{"compound": "Ni4ZrHf2Sb4", "space_group": "I-42m", "method": "PET-OMat-S (machine-learned potential)", "cell volume per atom [Å3/atom]": 20.2}
{"compound": "Zr4MoPd", "space_group": "P4/mmm", "method": "DFT-r2SCAN", "density [g/cc]": 7.903, "mean distance to the closest neighbouring atom [Å]": 2.888, "lattice constant a [Å]": 3.382, "lattice constant c [Å]": 10.42, "mean Zr-site bond distance (CN = 14) [Å]": 3.165}